Simulation summary

## Ti2WAl2Ga (C2/m)
hybrid DFT (HSE06) results
average DOS within approximately ±0.4 eV of the Fermi level: 0.466 states/eV per atom

## MgAlB4 (magnesium aluminum boride) (P6/mmm), superlattice with a 1 + 1 repeat
DFT (r2SCAN) results
average DOS within approximately ±0.4 eV of the Fermi level: 0.105 states/eV per atom

## intermetallic LiMgYAg (F-43m), superlattice with a 1 + 1 repeat
DFT (LDA) results
average DOS within approximately ±0.4 eV of the Fermi level: 0.842 states/eV per atom

## intermetallic BaAu2AlGa (Pmm2), superlattice with a 1 + 1 repeat
WC results
remark: doubtful: differences from other cells or methods may come from unequal k-meshes, smearings or other settings
average DOS within approximately ±0.4 eV of the Fermi level: 0.551 states/eV per atom

## CaPdAlGe (calcium palladium aluminum germanide) (R3m)
DFT (PBEsol) results
average DOS within approximately ±0.4 eV of the Fermi level: 0.452 states/eV per atom

## intermetallic TaRhCuPt3 (R3m)
r2SCAN+rVV10 results
average DOS within approximately ±0.4 eV of the Fermi level: 0.726 states/eV per atom

## TiRh4Zn2Al (P4/mmm)
AM05 results
average DOS within approximately ±0.4 eV of the Fermi level: 0.245 states/eV per atom

## ScInTe2 (scandium indium telluride) (P-6m2), superlattice with a 4 + 4 repeat
DFT (PBEsol) results
average DOS within approximately ±0.4 eV of the Fermi level: 0.424 states/eV per atom

## intermetallic TaRhCu (I4mm)
mBEEF results
average DOS within approximately ±0.4 eV of the Fermi level: 0.661 states/eV per atom

## intermetallic Co3Ni3Pt2 (Pmmn), superlattice with a 2 + 2 repeat
DFT (r2SCAN) results
average DOS within approximately ±0.4 eV of the Fermi level: 0.912 states/eV per atom
spin polarization ratio near the Fermi energy: -68.70 %
largest local spin magnetic moment μ_spin: 2.079 Bohr magnetons
orbital magnetic moment of the most magnetic element: 0.076 Bohr magnetons

## intermetallic MnCu (Pmmm), superlattice with a 1 + 1 repeat
OFR2 results
remark: doubtful
average DOS within approximately ±0.4 eV of the Fermi level: 0.922 states/eV per atom
spin polarization ratio near the Fermi energy: -8.19 %
largest local spin magnetic moment μ_spin: 2.941 Bohr magnetons

## Ta4ReWMnCr (Pmm2), superlattice with a 1 + 1 repeat
DFT (PBEsol) results
average DOS within approximately ±0.4 eV of the Fermi level: 0.588 states/eV per atom
maximum zone-centre vibrational frequency of the computational cell: 273.9 cm^-1

## intermetallic Ti3Ta (Pmmn)
TASK results
average DOS within approximately ±0.4 eV of the Fermi level: 1.103 states/eV per atom

## BiInAsP (R3m), superlattice with a 1 + 1 repeat
DFT (r2SCAN) results
average DOS within approximately ±0.4 eV of the Fermi level: 0.352 states/eV per atom

## intermetallic Co3Pt (I4/mmm)
DFT (PBEsol) results
average DOS within approximately ±0.4 eV of the Fermi level: 1.160 states/eV per atom
spin polarization ratio near the Fermi energy: -54.85 %
largest local spin magnetic moment μ_spin: 1.701 Bohr magnetons
orbital magnetic moment of the most magnetic element: 0.067 Bohr magnetons
Voigt–Reuss–Hill shear modulus: 108.7 GPa
polycrystalline Young's modulus (Hill): 283.7 GPa

## ordered TaMo1.5W1.5 (Pmmm), superlattice with a 1 + 1 repeat
OFR2 results
average DOS within approximately ±0.4 eV of the Fermi level: 0.439 states/eV per atom

## intermetallic WPd4 (I4/m)
hybrid DFT (HSE06) results
average DOS within approximately ±0.4 eV of the Fermi level: 0.500 states/eV per atom

## NbSe2 (R-3m)
r2SCAN+D3(BJ) results
average DOS within approximately ±0.4 eV of the Fermi level: 0.525 states/eV per atom

## CrB-type YGe
DFT (LDA) results
average DOS within approximately ±0.4 eV of the Fermi level: 0.525 states/eV per atom

## intermetallic SrMgCoGa2 (P4/mmm)
DFT (PBEsol) results
average DOS within approximately ±0.4 eV of the Fermi level: 0.584 states/eV per atom
spin polarization ratio near the Fermi energy: 1.22 %
Voigt–Reuss–Hill shear modulus: 36.94 GPa
polycrystalline Young's modulus (Hill): 93.31 GPa
elastic modulus C11: 187.1 GPa
elastic modulus C12: 16.57 GPa

## intermetallic NiZnGa (P42/mmc)
WC results
average DOS within approximately ±0.4 eV of the Fermi level: 0.378 states/eV per atom

## TiCo2Si (titanium cobalt silicide) (Fm-3m)
DFT (PBEsol) results
average DOS within approximately ±0.4 eV of the Fermi level: 0.590 states/eV per atom
spin polarization ratio near the Fermi energy: -4.04 %
largest local spin magnetic moment μ_spin: 0.989 Bohr magnetons

## intermetallic CaFeRuNi3 (P6/mmm), superlattice with a 1 + 1 repeat
OFR2 results
average DOS within approximately ±0.4 eV of the Fermi level: 1.070 states/eV per atom
spin polarization ratio near the Fermi energy: -33.41 %
largest local spin magnetic moment μ_spin: 2.860 Bohr magnetons

## hexagonal MgB2
DFT (LDA) results
average DOS within approximately ±0.4 eV of the Fermi level: 0.230 states/eV per atom

## CoSiGe (P4/mbm), superlattice with a 1 + 1 repeat
DFT (r2SCAN) results
average DOS within approximately ±0.4 eV of the Fermi level: 0.370 states/eV per atom

## intermetallic Zr3Pt2Ni (P21/m)
r2SCAN-L results
average DOS within approximately ±0.4 eV of the Fermi level: 0.751 states/eV per atom

## NiIr2Si2 (nickel iridium silicide) (P-3m1)
OFR2 results
average DOS within approximately ±0.4 eV of the Fermi level: 0.455 states/eV per atom

## intermetallic BaAu2Al2 (P4/nmm)
rSCAN results
average DOS within approximately ±0.4 eV of the Fermi level: 0.547 states/eV per atom

## intermetallic Hf4Au2AlIn (P4/mmm), superlattice with a 1 + 1 repeat
TPSS results
average DOS within approximately ±0.4 eV of the Fermi level: 0.833 states/eV per atom

## LaZrP2 (lanthanum zirconium phosphide) (R-3m)
hybrid DFT (HSE06) results
average DOS within approximately ±0.4 eV of the Fermi level: 0.315 states/eV per atom

## Nb4Se3S3 (Pm), 1 + 1 superlattice
r2SCAN+D3(BJ) results
remark: doubtful: the cell's symmetry or starting geometry may have kept it from a lower structure
average DOS within approximately ±0.4 eV of the Fermi level: 0.462 states/eV per atom

## L21 TiFe2Al
TASK results
remark: doubtful
average DOS within approximately ±0.4 eV of the Fermi level: 0.816 states/eV per atom
spin polarization ratio near the Fermi energy: -48.67 %
largest local spin magnetic moment μ_spin: 2.338 Bohr magnetons